With rev-vdW-DF2, we obtain for the reaction Ru(chd)(CO)3* + O* → Ru(cyclo[CH2CHCHCHCHCH])(CO)3* + OH* on Ru(0001) precovered with 7.5 O per nm² (1.59 nm² cell, chd: 1,3-cyclohexadiene) (remark: this method missed its lab check on clean surfaces' barriers) an activation barrier from the separately adsorbed reactants of 1.57 eV.
With r2SCAN+rVV10//rev-vdW-DF2, we obtain for H2O* + I* → HI* + OH* on Mo(110) (remark: the same calculation in rev-vdW-DF2 missed its lab check) an activation barrier from the separately adsorbed reactants of 1.38 eV.
Calculations on the reaction HCl* + O* → OH* + Cl* on Al/Ni-terminated NiAl(110) with rev-vdW-DF2 (remark: this method missed its lab check; a lower minimum lies just before the saddle; the top lies below the separated reactants or products) yield an activation barrier from the separately adsorbed reactants of -0.09 eV.
Calculations on NH(a) + O(a) → OH(a) + N(a) on Rh(211) with rev-vdW-DF2 (remark: this method missed its lab check) yield an activation barrier from the separately adsorbed reactants of 0.54 eV.
Calculations on *RhF6 + *AlCl2 → *RhF5 + *AlCl2F on the mixed Al/Rh-terminated RhAl(110) surface with rev-vdW-DF2 (remark: this method missed its lab check; only an estimate, as no saddle converged; the top lies below the separated reactants or products) yield an activation barrier from the separately adsorbed reactants of -1.29 eV.
With rev-vdW-DF2, we obtain for the reaction Ir(Me-amd)(CO)2* + O* → Ir(CO)2* + CH3NC(CH3)(O)NCH3* on Ir(111) (Me-amd: N,N'-dimethylacetamidinate) (remark: this method missed its lab check; only an estimate, as no saddle converged; further bonds break past the saddle) an activation barrier from the separately adsorbed reactants of 1.45 eV.
Calculations on Ir(CH2CHCH2)3_ads + H_ads → Ir(CH2CHCH2)2_ads + CH3CHCH2_ads over IrSi(011) with Si termination (cell axes b < a < c) with rev-vdW-DF2 (remark: this method missed its lab check; DFT didn't follow the whole path) yield an activation barrier from the separately adsorbed reactants of 1.02 eV.
Calculations on the reaction Ti(Cp)* + H* → Ti* + CpH* on Si-terminated C49-TiSi2(021) (axes a < c < b) with RPBE//rev-vdW-DF2 (remark: only an estimate, as no saddle converged) yield an activation barrier from the separately adsorbed reactants of 2.43 eV.
With optB88-vdW//rev-vdW-DF2, we obtain for CH2CHC* + O* → CHCHC* + OH* on Co(0001) (remark: the same calculation in rev-vdW-DF2 missed its lab check) an activation barrier from the separately adsorbed reactants of 1.24 eV.
Calculations on *AlH(CH3)2Cl + *Ir(CO)3 → *Ir(CH3)(CO)3 + *AlH(CH3)Cl on the mixed Al/Ir-terminated IrAl(110) surface with r2SCAN+rVV10//rev-vdW-DF2 (remark: the same calculation in rev-vdW-DF2 missed its lab check; a bond is so stretched that an adsorbate may be little more than its pieces) yield an activation barrier from the separately adsorbed reactants of 1.66 eV.
Calculations on the AlH3 + CuI → AlH3I + Cu reaction with all species adsorbed on Al-terminated θ-CuAl2(001) with rev-vdW-DF2 (remark: this method missed its lab check) yield an activation barrier from the separately adsorbed reactants of 0.59 eV.
Calculations on the elementary step AlH(CH3)2F* + TiF3* → Al(CH3)2F* + TiHF3* on the Al-terminated (110) surface of γ-TiAl with r2SCAN+rVV10//rev-vdW-DF2 (remark: the same calculation in rev-vdW-DF2 missed its lab check; the energy of spin polarization is rev-vdW-DF2's; a lower minimum lies just before the saddle; the slab's lower magnetic state isn't used; the top lies below the separated reactants or products) yield an activation barrier from the separately adsorbed reactants of -0.53 eV.
With rev-vdW-DF2, we obtain for the reaction Co(EtCp)2* + H* → Co(EtCp)* + EtCpH* on Al/Co-terminated CoAl(110) (EtCpH: 1-ethylcyclopentadiene) (remark: this method missed its lab check; DFT didn't follow the whole path) an activation barrier from the separately adsorbed reactants of 1.34 eV.
With r2SCAN+rVV10//rev-vdW-DF2, we obtain for CH3CHCH2* + O* → CH2CHCH2* + OH* on Cu(111) (remark: the same calculation in rev-vdW-DF2 missed its lab check; a lower minimum lies just before the saddle) an activation barrier from the separately adsorbed reactants of 0.49 eV.
With r2SCAN+rVV10//rev-vdW-DF2, we obtain for the reaction Si2H6* + Cl* → SiH3SiH2* + HCl* on Si-terminated tetragonal MoSi2(112) (remark: the same calculation in rev-vdW-DF2 missed its lab check) an activation barrier from the separately adsorbed reactants of 1.50 eV.
With RPBE//rev-vdW-DF2, we obtain for the elementary step TaI* + H* → Ta* + HI* on Al3Ta(110) with Al termination (remark: a lower minimum lies just before the saddle) an activation barrier from the separately adsorbed reactants of 1.96 eV.
Calculations on the reaction Pt(acac)* + H* → Pt* + Hacac* on Si-terminated PtSi(011) (axes b < a < c) (Hacac: acetylacetone (enol), acac: acetylacetonate) with r2SCAN+rVV10//rev-vdW-DF2 (remark: the same calculation in rev-vdW-DF2 missed its lab check; the barrier may be far too high, as the path may not begin at the reactant's lowest pose) yield an activation barrier from the separately adsorbed reactants of 2.29 eV.
With RPBE//rev-vdW-DF2, we obtain for NH3* + O* → NH2* + OH* on Ni(111) (remark: a lower minimum lies just before the saddle) an activation barrier from the separately adsorbed reactants of 1.07 eV.
Calculations on NH3* + Cl* → NH2* + HCl* on Ru/Si-terminated CsCl-type RuSi(110) with r2SCAN+rVV10//rev-vdW-DF2 (remark: the same calculation in rev-vdW-DF2 missed its lab check) yield an activation barrier from the separately adsorbed reactants of 1.34 eV.
Calculations on WCl6* + Si* → WCl5* + SiCl* on W(110) with r2SCAN+rVV10//rev-vdW-DF2 (remark: the same calculation in rev-vdW-DF2 missed its lab check; the path may rise further; only an estimate, as no saddle converged) yield an activation barrier from the separately adsorbed reactants of 0.12 eV.